| formula | space group | method | c44 [GPa] | Poisson's ratio νH in the Hill approximation | Vickers hardness (empirical model) [GPa] | isotropic aggregate VP [km s⁻¹] | shear sound speed (polycrystalline) [km s⁻¹] | ΘD (elastic) [K] |
|---|---|---|---|---|---|---|---|---|
| Al4GaN5 | I-4m2 | PET-OMAD-S+D3(BJ) (machine-learned potential) | 161.9 | 0.264 | 16.86 | 9.416 | 5.335 | 807.1 |